Computed values

[rev-vdW-DF2] reaction PtF6(g) + 1/2 B2H6(g) → Pt(s) + BF3(g) + 3 HF(g) (remark: this method missed its lab check, putting depositions too far uphill): electronic reaction energy = -11.71 eV, reaction free energy with each gas at 1 bar (200 °C) = -13.27 eV, reaction free energy with each gas at 1 bar (300 °C) = -13.60 eV, reaction free energy with each gas at 1 bar (400 °C) = -13.94 eV
[LAK on r2SCAN geometries] amorphous 2:3:1 indium-gallium-zinc oxide, In atom (bonded to 5 O; 3.64 Å from the defect) at an O vacancy (charge 0; the missing O was bonded to 2 In, 1 Ga and 1 Zn; nearest metals Zn at 1.6 Å, Ga at 1.7 Å, In at 2.4 Å, In at 2.6 Å and In at 3.5 Å) (remark: such values missed their lab check, which had only other elements; a learned potential made the glass): quadrupole coupling C_Q of ¹¹⁵In = -107 MHz
[HSE06] monoclinic hafnium oxide, Lu on the Hf site paired with C on the O site (LuHf–CO), charge +2, spin 1/2, on the O site with 3 Hf at a mean 2.08 Å, about C1 symmetry: net spin on all the C atoms = 0.54 electrons, net spin on all the Hf atoms = 0.17 electrons, net spin on all the Lu atoms = 0.00 electrons, net spin on all the O atoms = 0.29 electrons
[ωB97X-D3(BJ)] reactant complex of the gas-phase protolysis Sc(MeCp)3 + N2H4 → Sc(NH2NH)(MeCp)2 + MeCpH, singlet; MeCpH: 1-methylcyclopentadiene: H-C distance (bond that the reaction forms) = 2.28 Å, H-C Mayer bond order (bond that the reaction forms) = 0.06
[PBEsol on r2SCAN geometries] substitutional Sn on the Cu site in amorphous Cu50Zr50, mean over sites (remark: not checked against measurements; a learned potential made the glass): substitution energy (against bulk Sn and bulk Cu) = -0.38 eV
[HSE06] single O vacancy near where noncrystalline Al2O3 meets the (11-20) face of ZnO, 5.3 Å into the amorphous Al2O3 from interface 1, at a site bonded to 3 Al (remark: one site in one model; one charge is only metastable; includes a wider rearrangement of the stack; not converged with the cell's size; a lower structure may be missing; this method missed its lab check): transition level above valence band of amorphous Al2O3 (+2/0) = 3.66 eV, transition level below conduction band of amorphous Al2O3 (+2/0) = 1.78 eV
[LDA on r2SCAN+rVV10 geometries] unsupported (-111) nanosheet comprising 6 cationic layers of m-Hf0.5Zr0.5O2 (P21/c), Hf and Zr in alternate planes, bare, doped with 1 La for Hf and 1 F for O per 44 Å² cell, dopants in the middle layers (remark: not checked against measurements): solution energy (taking up hexagonal La2O3 and HF and giving off monoclinic HfO2 and H2O) = -0.108 eV per La, magnitude of the change on doping in the vacuum-level step = 0.34 eV
[r²SCAN] cubic rocksalt (B1) GaN with beryllium and silicon substituting 16.7% and 16.7% of the cations, respectively, stress-free, one quasi-random Ga32Be8Si8N48 cell (remark: the same calculation in HSE06 missed its lab check): calculated band gap (counting any defect levels) = 2.05 eV
[rev-vdW-DF2] the reaction Ni(CH3N(CH3)CH2C(CH3)O)* → Ni* + CH3N(CH3)CH2C(CH3)O* on Ni/Si-terminated NiSi(010) (axes b < a < c) (remark: the barrier may be too low, as DFT didn't follow the whole path): Ni-N distance in the transition state (breaking bond) = 2.76 Å, magnitude of the transition state's imaginary frequency (rigid slab) = 33 cm-1, net Bader charge on the adsorbate in the transition state = -1.64 e, zero-point correction to the forward barrier = -0.02 eV
[r²SCAN] antiferrodistortive strontium titanate, Mg on the Ti site paired with F on the O site (MgTi–FO), charge -1, on the O site with 2 Ti at 1.96 Å and 4 Sr at 2.76 Å (remark: such values missed their lab check): initial-state O 1s binding-energy shift from the perfect crystal (mean over 4 atoms 2.2 Å from the defect's centre) = -0.32 eV, initial-state O 1s binding-energy shift from the perfect crystal (one atom 3.0 Å from the defect's centre) = -0.29 eV, initial-state O 1s binding-energy shift from the perfect crystal (one atom 3.4 Å from the defect's centre) = 0.03 eV, initial-state O 1s binding-energy shift from the perfect crystal (mean over 2 atoms 3.5 Å from the defect's centre) = 0.01 eV, initial-state O 1s binding-energy shift from the perfect crystal (one atom 3.6 Å from the defect's centre) = 0.05 eV, initial-state O 1s binding-energy shift from the perfect crystal (one atom 4.9 Å from the defect's centre) = 0.39 eV
[rev-vdW-DF2//r2SCAN+rVV10] Mo(211) + 4.1 Br/nm² (adsorbed on the bare surface), reaction Br(g) → Br(surface), 0.97 nm² cell (remark: r2SCAN+rVV10 missed its lab check; r2SCAN+rVV10's magnetism here may be an artefact): mean reaction energy (from zero up to this coverage) = -4.31 eV
[r2SCAN+rVV10] amorphous Si3N4 slab bearing 4.3 NH2 and 4.3 NH per square nanometer of surface, band of the Si-N stretch of NH2 bonded to Si (3 modes per cell) at the reacting site before the step N-H* + Hf(NMe2)4 → N-Hf(NMe2)3* + HNMe2, 1.2 nm² cell (remark: such values missed their lab check in r2SCAN+rVV10; one small patch, and a learned potential made the glass): harmonic wavenumber (intensity-weighted mean) = 828 cm-1, harmonic wavenumber with D in place of H = 779 cm-1
[rev-vdW-DF2] bare Ni(111), ordered monolayer of the amine C6H7N (R-NH2 → RNH2*, R = phenyl), 4.81 molecules per nm², 2 per cell (remark: not checked against measurements; uncertain by about 0.2 μB): change in the ferromagnetic slab's spin moment on coating = -0.3 μB per molecule
[RPBE//r2SCAN+rVV10] Ag(111) + 3.5 O/nm² (adsorbed on the bare surface), removal of one surface atom as AgO(g), 0.86 nm² cell (remark: not checked against measurements; an upper bound): removal energy (at the easiest site found, with any ligands taken from the surface) = 2.88 eV
[LAK with a full core hole on r2SCAN geometries] amorphous 1:3:6 indium-gallium-zinc oxide, O atom (neighbours Ga at 1.83 Å (which has 4 O), Zn at 1.92 Å (4 O), Zn at 1.93 Å (4 O)), defect-free, quenched sample 8, 1 eV broadening, energy scale calibrated to ZnO's measured peak (remark: such values missed their lab check; a learned potential made the glass): onset of the O K-edge absorption (where the cross-section reaches 0.25 Mb) = 532.16 eV, centroid of the O K-edge absorption (over 528 to 548 eV) = 538.47 eV, peak energy of the O K-edge absorption (1st of 3 peaks) = 534.6 eV, peak energy of the O K-edge absorption (2nd of 3 peaks) = 537.1 eV, peak energy of the O K-edge absorption (3rd of 3 peaks) = 543.5 eV
[r2SCAN+rVV10 on r2SCAN geometries] an extra Ir atom in organosilicate glass (SiCOH) with CH2 as a quarter of its bridges, charge -1, Fermi level at mid-gap, mean over cells' lowest sites (remark: not checked against measurements; the glass is a bond-switching model): solution energy (against bulk Ir) = 4.22 eV, solution energy (against a free Ir atom) = -3.36 eV
[transition-state theory on RPBE//r2SCAN+rVV10] amorphous Al2O3 with 7.2 F/nm², ligand transfer F* + Zn(C2H5)2 → C2H5* + ZnF(C2H5), which hands C2H5 to a top Al atom (originally bonded to 2 O and 2 F), 1.11 nm² cell (remark: r2SCAN+rVV10 missed its lab check on barriers; one patch of a glass that a learned potential made; the products lie above the transition state; the surface is metastable, as it has a lower form; this method's largest rise lies between other states): log10 of the rate of crossing the barrier in s⁻¹ (from the gas at 1 Torr, per free site, 150 °C) = -7.3, log10 of the rate of crossing the barrier in s⁻¹ (from the gas at 1 Torr, per free site, 250 °C) = -6.0, log10 of the rate of crossing the barrier in s⁻¹ (from the gas at 1 Torr, per free site, 350 °C) = -5.0
[HISS] near-interface Si dangling bond with three O back-bonds at SiO2/Si(110), 4.3 Å into the amorphous SiO2 from interface 2, total charge 0, reaction: Si-H + H′2 → Si-H′ + HH′ (remark: one path at one site in one model; a doubtful saddle; an unconfirmed saddle; the same calculation in HSE06 missed its lab check): energy of the transition state relative to the neutral passivated site alone and H2 in the gas = 2.86 eV
[r2SCAN-D4/SMD//B3LYP-D4] splitting of the Si–N linkage of Si(OH)F2-NHSiH3 (a molecular model of silicon nitride) by a pair of HF molecules in aqueous media, 3 further explicit waters, etchant at 1 mol/L, its parts already together, associative path (remark: this method missed its lab check; the change with temperature is unreliable; ωB97M-V's Si-N barriers are far below those from measured etch rates): log10 of the Eyring rate per bond in s⁻¹ (80 °C, 1 mol/L of preassociated etchant) = 6.3
[RPBE//r2SCAN+rVV10] initially bare ZrN(100), after adsorbing 19.1 F per nm², reaction 1/2 F2(g) → F(surface), 0.84 nm² cell (remark: not checked against measurements; a rebuilt layer, which a real surface needn't reach; the slab may be too thin): mean reaction energy (from zero up to this coverage) = -3.91 eV, mean reaction energy (from 14.3 per nm² up to this coverage) = -3.26 eV
[r²SCAN] V at the coincidence interface of Mo(001) with TiN(001), substituting on the most open Mo site, one solute atom per 0.79 nm², matched at 8:9 surface cells, rotated by 45°, TiN strained by -0.7% and -0.7% (remark: not checked against measurements; an idealized interface, with no sites tried inside the TiN): segregation energy from a substitutional site in bulk Mo (negative if bound) = 0.36 eV
[r²SCAN] InAlP2 (P-4m2), Er on In's site: Bader charge of the Er atom (defect charge 0) = 1.77 e
[HSE06] alpha-quartz silica, Sn on the Si site paired with Mg on the Si site (SnSi–MgSi), in its lowest form at each charge (remark: not checked against measurements): change in formation energy at a hydrostatic volume change of -1.5% (charge -2, Fermi level at the valence band top) = 84 meV, change in formation energy at a hydrostatic volume change of +1.5% (charge -2, Fermi level at the valence band top) = -84 meV, change in formation energy at -2% biaxial strain in the (001) plane (charge -2, Fermi level at the valence band top) = 258 meV, change in formation energy at +2% biaxial strain in the (001) plane (charge -2, Fermi level at the valence band top) = -292 meV, change in formation energy at -1% strain under uniaxial stress along [100] in the most favourable orientation (charge -2, Fermi level at the valence band top) = 45 meV, change in formation energy at +1% strain under uniaxial stress along [100] in the most favourable orientation (charge -2, Fermi level at the valence band top) = -122 meV
[HSE06 on r2SCAN geometries] amorphous 10:1:1 indium-gallium-zinc oxide, O atom (bonded to 3 In; 3.32 Å from the defect) at an O vacancy holding one H (charge +1; as H on metal; the missing O was bonded to 3 In and 1 Zn; nearest metals In at 2.2 Å, In at 2.3 Å, Zn at 2.7 Å, In at 2.7 Å and Zn at 3.6 Å) (remark: such values missed their lab check; a learned potential made the glass): quadrupole coupling C_Q of ¹⁷O = 3.23 MHz
[r2SCAN+rVV10] AlN(10-10) passivated with one NH2 group on every outermost Al and one H atom on every outermost N, band of the wag of NH2 bonded to Al (mixed with the rock of NH2 bonded to Al; the higher in wavenumber of 2 such; 3 modes per cell) at the reacting site after the step N-H* + MoO2Cl2 → N-MoO2Cl* + HCl, 0.9 nm² cell (remark: not checked against measurements; the product may have lower forms): infrared intensity (per cell, field normal to the surface) = 4.8 km/mol
[r²SCAN] Mo interstitial in a-Hf2Si2O5N2, charge +5, mean over cells' lowest sites (remark: this method missed its lab check; a learned potential made the glass): distance from Mo to its nearest atom = 1.77 Å
[r2SCAN-D4/SMD//B3LYP-D4] oxidation of the Ge–Ge bond in the Ge model cluster GeH2(GeH3)-GeH3 by aqueous H2O2, 2 further explicit waters, etchant at 1 mol/L, one-step oxidation (remark: this method missed its lab check): Gibbs energy of the reactant complex relative to the separated reactants (25 °C) = 26.6 kJ/mol, Gibbs energy of the transition state relative to the separated reactants (2 Ge-O bonds form, Ge-Ge breaks and O-O breaks, 25 °C) = 138.8 kJ/mol, Gibbs energy of the product complex relative to the separated reactants (25 °C) = -325.3 kJ/mol
[r²SCAN] HfO2 in the tetragonal P42/nmc structure with Nd replacing 6.25% of the cations, charge-balanced by vacancies on 1.56% of the O sites, clamped to the polar phase's (001) plane at -2% biaxial strain, in its own lowest orientation, one quasi-random Hf30Nd2O63 cell (remark: the same calculation in r2SCAN+rVV10 missed its lab check; the tetragonal cell is distorted, and is tetragonal only on average): energy relative to the polar Pca21 film = 38.1 meV per formula unit
[harmonic transition-state theory on optB88-vdW//rev-vdW-DF2] reaction SiI* + H* → HI* + Si* on Co/Si-terminated CoSi2(110) (remark: the same calculation in rev-vdW-DF2 missed its lab check on barriers; only an estimate, as no saddle converged): log10 of the forward rate constant in s⁻¹ (200 °C, per site at unit coverages) = -3.1, log10 of the forward rate constant in s⁻¹ (300 °C, per site at unit coverages) = -0.2, log10 of the forward rate constant in s⁻¹ (400 °C, per site at unit coverages) = 1.8, log10 of the backward rate constant in s⁻¹ (300 °C, per site at unit coverages) = 9.0
[r²SCAN] heavily Mo-doped ZnO (P6₃mc) at a doping level of 5.9×10²⁰ cm⁻³ (1.39% of Zn replaced), periodic array of neutral dopants, at the undoped r2SCAN lattice, site symmetry 3m, no spin-orbit coupling (remark: not checked against measurements): mean energy of the second-lowest majority-spin Mo d level in the conduction band (above the valence band edge) = 3.78 eV, bottom of the second-lowest majority-spin Mo d level in the conduction band (above the valence band edge) = 3.55 eV, top of the second-lowest majority-spin Mo d level in the conduction band (above the valence band edge) = 4.10 eV, filling of the second-lowest majority-spin Mo d level in the conduction band = 0.0 %, share on Mo of the second-lowest majority-spin Mo d level in the conduction band = 37 %
[RPBE-D3//r2SCAN+rVV10] CF2 on the monoclinic ZrO2(-111) facet, hydroxylated with 2.3 terminal and 2.3 bridging OH per nm² and carrying 2.3 H2O per nm², coverage 0.75 per nm², intact (remark: not checked against measurements; at best metastable, as a reacted form is lower in r2SCAN+rVV10; a bond of the surface opens): adsorption energy (negative if bound) = -1.32 eV
[r²SCAN] Hf0.5Zr0.5O2 in the orthorhombic Pbcn structure with 12.5% Ti substitution on the cation sublattice, clamped to the polar phase's (001) plane at 0% biaxial strain, in its own lowest orientation, one quasi-random Hf14Zr14Ti4O64 cell (remark: not checked against measurements): shortest edge of the pseudocubic cell = 5.009 Å, middle edge of the pseudocubic cell = 5.266 Å, longest edge of the pseudocubic cell = 5.588 Å